Computed values

According to GGA-PBEsol, SrMgLaIn [F-43m] has a single-crystal elastic constant C44 of 33.78 GPa, a Poisson's ratio (Voigt–Reuss–Hill average) of 0.252, a speed of sound (longitudinal, polycrystalline) of 3.627 km s⁻¹, a polycrystalline shear wave velocity of 2.089 km s⁻¹ and a Debye temperature (elastic) of 219.6 K. At the HSE12s level, MnFeGe [Pmmn] shows a net magnetization of 2.28 μB/atom. According to HSE, Sn at the P position (site 3 of 3) in In7NP6 [Cm] (site fraction 1/12) has an energy of substitution of 1.95 eV. At the DSH level, Pb at the Na position in juangodoyite Na2CuC2O6 [P21/c] (site fraction 1/8) shows a computed HOMO-LUMO gap of 4.345 eV, a M_tot per cell of 3 μ_B and a largest local spin magnetic moment μ_spin of 0.883 μ_B. At the GGA-PBEsol level, TiNbWAl(1 1 0) [P4mm] (film thickness 11.5 Å) shows an electron work function of 4.72 eV. According to r²SCAN, Pb at the Si position in HP-clinoenstatite MgSiO3 (site fraction 1/8) has a computed HOMO-LUMO gap of 2.842 eV. According to r²SCAN, Co2Pt2Ni3 [R-3m] has a D(E) averaged from about 0.2 eV below to about 0.2 eV above EF of 1.067 states/eV per atom, a spin polarisation in the vicinity of the Fermi level of -72.28 % and a largest local spin magnetic moment μ_spin of 2.067 μ_B. At the EAM (force field) level, PtAuAg2 [R-3m] shows a frequency of the lowest Γ-point optical mode (negative values denote imaginary frequencies) of 38.01 cm⁻¹. At the DFT-LDA level, a neutral Sn self-interstitial in Sn2GeSi [Pm] (24-atom simulation cell) shows a D(E) averaged from about 0.4 eV below to about 0.4 eV above EF of 0.194 states/eV per atom. According to r2SCAN+rVV10, CoSn2(1 0 1) [I4/mcm] (film thickness 8.2 Å) (remark: doubtful: it includes the strain energy of another functional's geometry) has a surface formation energy of 1.02 J m-2. At the r2SCAN+D3(BJ)-ATM level, VSiO3(0 0 1) [C2/c] (film thickness 9.9 Å) (remark: not the ground state; doubtful: it includes the strain energy of another functional's geometry) shows a surface formation energy of 1.52 J m-2. At the r2SCAN+rVV10 level, a neutral Se-site vacancy (3-fold site) in Co5Se8 [I-4m2] (26-atom simulation cell) shows a D(E) averaged from about 0.4 eV below to about 0.4 eV above EF of 0.654 states/eV per atom. According to HSE, Sb substituting for P (site 1 of 7) in Ga7AlP7As [Cm] (1 in 14) has an energy of substitution of 1.12 eV. According to HSE, B3NPAs(0 1 0) [Cm] (film thickness 7.4 Å) has a computed energy gap of 1.98 eV. At the mBEEF level, Ba2Mg2AsPH2 [P31m] shows an effective mass of electrons of 0.49 m_e. At the DFT-LDA level, Sn substituting for Ga in Zr5Co2Ga [I4/mcm] (1 in 4) (remark: doubtful: it includes the strain energy of another functional's geometry) shows an energy of substitution of -0.02 eV. At the DFT-LDA level, Nb2FeB2 [P4/mbm] (remark: doubtful: the run may have ended in a false, metastable or unconverged electronic or spin state) shows a spin-orbit-induced magnetic anisotropy energy (positive for an easy axis) of 0.087 meV atom⁻¹ and a MCA energy density (+ easy axis, − easy plane) of 1.287 MJ/m³. At the HLE16 level, Y4N2Te3(0 1 0) [C2/m] (film thickness 6.1 Å) shows a conduction band minimum below the vacuum level of 3.97 eV. According to r²SCAN, Fe2CoNi2(10-11) [R-3m] (film thickness 4.3 Å) has an average nearest-neighbor distance of 2.320 Å, a distance between the top and bottom atomic planes of the slab of 2.856 Å and a shortest interatomic distance of 2.300 Å. At the GGA-PBEsol level, Cr substituting for V in A15 V3Au [Pm-3n] (1 in 24) shows a D(E) averaged from about 0.4 eV below to about 0.4 eV above EF of 1.369 states/eV per atom, a spin polarisation in the vicinity of the Fermi level of 1.32 % and a largest local spin magnetic moment μ_spin of 1.132 μ_B. At the DFT-LDA level, B2CV6 [R-3] shows a computed energy gap of 0.00 eV. At the HSE level, the (311) surface of PtIn2 [Fm-3m] (5.8 Å film) shows an electron work function of 4.31 eV. At the HSE level, Si at the Al position in Ti7Al [Fm-3m] (site fraction 1/4) (remark: doubtful: it includes the strain energy of another functional's geometry) shows an energy of substitution of -0.61 eV. At the HSE12s level, Cu5Ge(1 0 0) [C2/m] (film thickness 3.8 Å) (remark: doubtful: it includes the strain energy of another functional's geometry) shows a surface formation energy of 1.30 J m-2. At the rVV10 level, I at the Br position (site 1 of 4) in MoBr3 [Pmmn] (site fraction 1/24) shows a M_tot per cell of 0.000 μ_B and a largest local spin magnetic moment μ_spin of 1.776 μ_B. According to HISS, the (110) surface of Rh4PtAl5 [P4/mmm] (8.3 Å film) has a D(E) averaged from about 0.2 eV below to about 0.2 eV above EF of 0.259 states/eV per atom. At the GGA-PBEsol level, a thin (11-20)-oriented layer of Ca2Mg2Cu (~8 Å thick, indexed on the ordered crystal's axes) shows a D(E) averaged from about 0.2 eV below to about 0.2 eV above EF of 0.836 states/eV per atom. At the HSE level, SrAuAl [Pnma] shows a computed energy gap of 0.00 eV. At the r²SCAN level, a neutral Au vacancy in AuAgCu2 [P4/mmm] (32-atom cell, from the pure elements) shows a formation energy E_f of 1.50 eV. According to optB88-vdW, V3NiPt [Cmcm] (remark: doubtful: it includes the strain energy of another functional's geometry) has an E_f of -0.33 eV per atom. At the DFT-LDA level, Ga4AlAsSb4(0 1 0) [Cm] (film thickness 4.3 Å) (remark: doubtful: it includes the strain energy of another functional's geometry) shows a surface formation energy of 0.59 J m-2. According to AM05, MgMnZn6(0 1 0) [Amm2] (film thickness 8.3 Å) (remark: doubtful: it includes the strain energy of another functional's geometry) has a surface formation energy of 1.65 J m-2.